DFT results

## HCOOH* dissociation to HCOO* and H* on Ru(0001) with 1.9 preadsorbed methylcyclopentadienyl groups per nm², lateral cell area: 1.59 nm²
r²SCAN+rVV10//rev-vdW-DF2 results
remark: the same calculation in rev-vdW-DF2 missed its lab check on clean surfaces' barriers; the clean surface's cell may differ in width
energy of the transition state less that on the clean surface, both relative to the gas: -0.02 eV

## formation of Mo(C6H6)* and C6H6* from Mo(C6H6)2* on molybdenum (110) precovered with NH at an areal density of 9.1 × 10¹⁴ cm⁻², lateral cell area: 1.75 nm²
optB88-vdW//rev-vdW-DF2 results
remark: the same calculation in rev-vdW-DF2 missed its lab check on clean surfaces' barriers; the layer has a lower arrangement that the search missed; the barrier may be too high, as the path starts above the reactants' lowest state; the saddle has no imaginary mode on a rigid slab; the clean surface's value is doubtful; DFT didn't follow the whole path; it binds differently on the clean surface
energy of the transition state less that on the clean surface, both relative to the gas: 1.76 eV

## the reaction WOF4* → WF4* + O* on Si-terminated tetragonal WSi2(112) precovered with 5.6 I per nm², 1.24 nm² cell
RPBE//rev-vdW-DF2 results
remark: the layer has a lower arrangement that the search missed; the surface itself rearranges; the layer rearranges into a higher form than its reference, and a lower one may exist; may include a further rebuilding of the surface; DFT didn't follow the whole path; it binds differently on the clean surface; the clean surface's value is doubtful
energy of the transition state less that on the clean surface, both relative to the gas: 2.20 eV

## reaction Rh(CH3C(O)CHC(CH2)O)(acac)2* → Rh(acac)2* + CH3C(O)CHC(CH2)O* on Rh(111) precovered with 23.5 B per nm², 1.57 nm² cell, acac: acetylacetonate
r²SCAN+rVV10//rev-vdW-DF2 results
remark: the same calculation in rev-vdW-DF2 missed its lab check on clean surfaces' barriers; the layer has a lower arrangement that the search missed; the surface itself rearranges; the energy of spin polarization is rev-vdW-DF2's; counts from the reactant's rearranged layer; the search may have missed a lower arrangement of the layer; the slab's lower magnetic state isn't used; it binds differently on the clean surface; the clean surface's cell may differ in width
energy of the transition state less that on the clean surface, both relative to the gas: -0.57 eV

## elementary step SiH2I2* → SiH2I* + I* on CoSi(100) (Co/Si termination, Cl precoverage 8.5 nm⁻²), lateral cell area: 1.17 nm²
rev-vdW-DF2 results
remark: this method missed its lab check on clean surfaces' barriers; the saddle has no imaginary mode on a rigid slab; the surface itself rearranges; the layer rearranges into a higher form than its reference, and a lower one may exist; the barrier may be too low, as DFT didn't follow the whole path; it binds differently on the clean surface
energy of the transition state less that on the clean surface, both relative to the gas: 4.28 eV

## reaction Si2Cl6* → 2 SiCl3* on Si-terminated tetragonal MoSi2(112) precovered with 16.9 Si per nm², lateral cell area: 1.24 nm²
rev-vdW-DF2 results
remark: this method missed its lab check on clean surfaces' barriers; the layer has a lower arrangement that the search missed; the surface itself rearranges; counts from the reactant's rearranged layer; a lower path, on which other bonds change too, may exist; the clean surface's value is doubtful; DFT didn't follow the whole path
energy of the transition state less that on the clean surface, both relative to the gas: 0.16 eV

## MoOCl4(a) → MoCl4(a) + O(a) on Si-terminated Mo3Si(110) predosed to a coverage of 5.2 I atoms/nm², lateral cell area: 1.35 nm²
optB88-vdW//rev-vdW-DF2 results
remark: the same calculation in rev-vdW-DF2 missed its lab check on clean surfaces' barriers; the layer rearranges into a higher form than its reference, and a lower one may exist; it binds differently on the clean surface
energy of the transition state less that on the clean surface, both relative to the gas: 2.02 eV

## reaction AlCl3* → AlCl2* + Cl* on Al-terminated RuAl(100) precovered with 2.5 Me-amd per nm², 1.61 nm² cell, Me-amd: N,N'-dimethylacetamidinate
optB88-vdW//rev-vdW-DF2 results
remark: the same calculation in rev-vdW-DF2 missed its lab check on clean surfaces' barriers; the barrier may be too high, as the path starts above the reactants' lowest state; the saddle has no imaginary mode on a rigid slab; the clean surface's cell may differ in width; the clean surface's value is doubtful
energy of the transition state less that on the clean surface, both relative to the gas: 0.01 eV

## reaction SiH2Cl2* → SiH2Cl* + Cl* on Si-terminated PtSi(011) (axes b < a < c) precovered with 15.8 Si per nm², lateral cell area: 1.58 nm²
optB88-vdW//rev-vdW-DF2 results
remark: the same calculation in rev-vdW-DF2 missed its lab check on clean surfaces' barriers; the search may have missed a lower arrangement of the layer; it binds differently on the clean surface
energy of the transition state less that on the clean surface, both relative to the gas: -0.02 eV

## reaction Ir(CH2CHCHCH2)(Cp)* → Ir(CH2CHCHCH2)* + (Cp)* on Ir(111) precovered with 5.6 CO per nm², lateral cell area: 1.61 nm²
rev-vdW-DF2 results
remark: this method missed its lab check on clean surfaces' barriers; the saddle is mainly another motion than the bond's breaking; the clean surface's value is doubtful
energy of the transition state less that on the clean surface, both relative to the gas: 0.23 eV

## reaction SiH3CH3* → CH3* + SiH3* on Ni/Si-terminated NiSi(111) precovered with 1.9 dmap per nm², 1.54 nm² cell, dmap: 1-dimethylamino-2-propoxide
rev-vdW-DF2 results
remark: this method missed its lab check on clean surfaces' barriers; the layer has a lower arrangement that the search missed; a lower path, on which other bonds change too, may exist; the clean surface was searched harder than the layer; the clean surface's cell may differ in width
energy of the transition state less that on the clean surface, both relative to the gas: 0.53 eV

## the reaction Al(CH3CH(CH2)CH3)3* → Al(CH3CH(CH2)CH3)2* + CH3CH(CH2)CH3* on Al/Sc-terminated Al3Sc(111) precovered with 2.0 (MeCp) per nm², 2.03 nm² cell
optB88-vdW//rev-vdW-DF2 results
remark: the same calculation in rev-vdW-DF2 missed its lab check on clean surfaces' barriers; the surface itself rearranges; it binds differently on the clean surface
energy of the transition state less that on the clean surface, both relative to the gas: 0.12 eV

## reaction Cu(P(CH3)3)(acac)* → Cu(P(CH3)3)* + acac* on Al-terminated θ-CuAl2(001) precovered with 16.4 H per nm², 1.83 nm² cell, acac: acetylacetonate
r²SCAN+rVV10//rev-vdW-DF2 results
remark: the same calculation in rev-vdW-DF2 missed its lab check on clean surfaces' barriers; the surface itself rearranges; the layer rearranges into a higher form than its reference, and a lower one may exist; may include a further rebuilding of the surface; the clean surface's value is doubtful; further bonds break past the saddle
energy of the transition state less that on the clean surface, both relative to the gas: 1.13 eV

## reaction Co(Me-amd)2* → Co(CH3NC(CH2)NCH3)(Me-amd)* + H* on Si-terminated CoSi2(111) precovered with 8.1 H per nm², 1.49 nm² cell, Me-amd: N,N'-dimethylacetamidinate
RPBE//rev-vdW-DF2 results
remark: the layer has a lower arrangement that the search missed; the clean surface was searched harder than the layer
energy of the transition state less that on the clean surface, both relative to the gas: 0.65 eV